Compound; Symmetry; Case; Method; Remark; Result; experiment
tetragonal TiAgAl2; I-4m2; (100)-oriented surface, 3.9 Å thick film; DFT-HSE06; -; density of states within about 0.2 eV of the Fermi level 0.766 states/eV per atom; -
monoclinic Al3B5N5P3; Cm; freestanding sheet, 1 monolayer; r2SCAN+D3(BJ); doubtful; ionization energy 4.92 eV; -
tetragonal MgSc3Ir2; P4/mmm; Ca incorporated on the Mg sublattice, 1 out of 4; DFT-r2SCAN; -; "lattice constant a 3.143 Å; mean distance from the doped site to its 12 nearest neighbours 3.417 Å; change in volume per atom 3.547 %"; -
B-Nb2O5; C2/c; Y substituting for Nb, 25% Y; mBEEF; -; "calculated widest gap near the Fermi level 1.924 eV; calculated gap between filled and empty levels 1.116 eV"; undoped Nb2O5 (U3O8 type): band gap 3.3 eV
LiTaCoAl; F-43m; neutral Li-on-Ta antisite, 32-atom cell; DFT-r2SCAN; -; "mean outward shift of the defect site's first shell of neighbours -0.048 Å; largest shift of a host atom 0.194 Å"; -
palmierite-type Ba3Nb2O8; R-3m; Ta substituting for Nb, 1 in 4; PET-OMat-S+D3(BJ) (machine-learned potential); -; substitution energy -0.89 eV; -
monoclinic Sc4SbS2; P21/m; -; MS-PBEl; -; density of states within about 0.4 eV of the Fermi level 0.533 states/eV per atom; -
BaAlSnH; -; (11-20)-oriented film, about 11 Å thick, orientation given in the ordered crystal's axes, with fluorine in place of the outermost hydrogen; HISS; -; calculated band gap 0.91 eV; -
Mg6Ir2Ag; P-3m1; Al substituting for Mg (next to 4 Ir and 10 Mg), 1 in 24; DFT-r2SCAN; -; density of states within about 0.4 eV of the Fermi level 0.381 states/eV per atom; -
cubic Hf2CuGa; Fm-3m; (110)-oriented surface, 6.9 Å thick film; DFT-HSE06; -; work function 4.29 eV; -
monoclinic Ca6Au5Cu; C2/m; neutral Cu antisite on the Ca site (next to 6 Au and 2 Cu), 36-atom supercell, elemental reference states; DFT-HSE06; doubtful: it includes the strain energy of another functional's geometry; formation energy 0.95 eV; -
tetragonal InGa4Al3P8; P-42m; Sb incorporated on the P sublattice (next to 1 Al, 2 Ga and 1 In), 1 out of 16; DFT-HSE06; -; "calculated widest gap near the Fermi level 1.840 eV; calculated gap between filled and empty levels 1.840 eV"; -
tetragonal FeIrPt6; I4/mmm; -; DFT-HSE06; doubtful: it includes the strain energy of another functional's geometry; formation energy -0.24 eV per atom; -
trigonal CaTlSbCl6; P312; neutral Sb self-interstitial, calculated in a cell of 27 atoms; DFT-HSE06; -; "calculated widest gap near the Fermi level 1.708 eV; calculated gap between filled and empty levels 1.708 eV; net spin moment of the cell 1 μB; largest spin moment on one atom 0.553 μB"; -
trigonal ZrSn2O6; P-31m; neutral Sn self-interstitial, 27-atom supercell, elemental reference states; MACE-MPA-0 (machine-learned potential); -; formation energy 4.94 eV; -
Nb7Ru; I4/mmm; (100) surface, 11.4 Å film; DFT-r2SCAN; doubtful; density of states within about 0.2 eV of the Fermi level 0.827 states/eV per atom; -
trigonal ZrTiSnS6; P3m1; neutral interstitial H atom, calculated in a cell of 36 atoms; BEEF-vdW; doubtful: the moment doesn't fit the electron count, so bands are partly filled on this k-mesh; "net spin moment of the cell 0.557 μB; largest spin moment on one atom 0.082 μB"; -
tetragonal PuNi2Si2; I4/mmm; neutral Pu antisite on the Ni site, 40-atom supercell, elemental reference states; MACE-MPA-0 (machine-learned potential); -; formation energy 2.46 eV; -
trigonal GaAl3As4; P3m1; neutral Al-site vacancy (site 6 of 6), 64-atom supercell, elemental reference states; MACE-MPA-0 (machine-learned potential); -; formation energy 3.77 eV; -
tetragonal Sr2Pt3PdAl4; P-4m2; neutral Pt-site vacancy (4-fold site), 30-atom supercell, elemental reference states; DFT-r2SCAN; -; formation energy 2.55 eV; -
orthorhombic Sr3InAlSi2; Imm2; (010)-oriented surface, 9.5 Å thick film; DFT-HSE06; -; density of states within about 0.2 eV of the Fermi level 0.377 states/eV per atom; -
monoclinic AgNCO; P21/m; Be incorporated on the N sublattice, 1 out of 12; HSE06+D3(BJ); doubtful; calculated widest gap near the Fermi level 1.272 eV; -
rhombohedral Nb2CSb; R-3m; (11-20)-oriented surface, 8.2 Å thick film; DFT-HSE06; doubtful: it includes the strain energy of another functional's geometry; surface energy 2.06 J/m²; -
tetragonal CeCoGe3; I4mm; -; DFT-PBEsol; -; density of states within about 0.4 eV of the Fermi level 2.031 states/eV per atom; -
tetragonal TaTi5Fe2; P-4m2; -; DFT-HSE06; -; calculated band gap 0.00 eV; -
monoclinic Ba3Au2In7; C2/m; -; DFT-r2SCAN; -; density of states within about 0.4 eV of the Fermi level 0.437 states/eV per atom; -
2H-ScCuO2; P63/mmc; Re substituting for Sc, 25% Re; DD-r2SCANH; -; "calculated widest gap near the Fermi level 0.961 eV; calculated gap between filled and empty levels 0.000 eV; net spin moment of the cell 2 μB; largest spin moment on one atom 1.966 μB"; undoped ScCuO2 (phase not stated): optical gap 3.3 eV
hexagonal InGa3Se4; P63mc; Cd incorporated on the Ga sublattice (site 3 of 3), 1 out of 18; r2SCAN+D4; doubtful; "net spin moment of the cell 0.125 μB; largest spin moment on one atom 0.019 μB"; -
tetragonal Nb3W2Mo; P4mm; (110)-oriented surface, 4.5 Å thick film; DFT-HSE06; -; work function 4.48 eV; -
tetragonal Ni5PtAl2; I4/mmm; -; DFT-PBEsol; -; magnetic moment 0.17 μB per atom; -
tetragonal Ba2YO3F; P4/nmm; (100)-oriented surface, 8.7 Å thick film; SevenNet-0 (machine-learned potential); -; surface energy 0.56 J/m²; -
Ba2TiSe4; -; (100)-oriented film, about 7 Å thick, orientation given in the ordered crystal's axes, with sulfur in place of the outermost selenium; DFT-HSE06; -; electron affinity 3.96 eV; -